First-principles data

formula	symmetry	method	net magnetic moment μ [μB/atom]
La2CsBr5	I4/mcm, No. 140	DFT-r2SCAN	0.00